Formula	Case	Method	Remark	Adsorption energy for molecular (undissociated) adsorption, negative if favorable [eV]
methylated amorphous SiO2 (a model of SiOCH), with 2.8 Si-CH3 and 1.4 OH per nm²	hexanethiol adsorbed, 1.45 nm² cell	optB88-vdW//r²SCAN+rVV10	not checked against measurements; one patch of a glass that a learned potential made; the slab may have a lower form	-1.12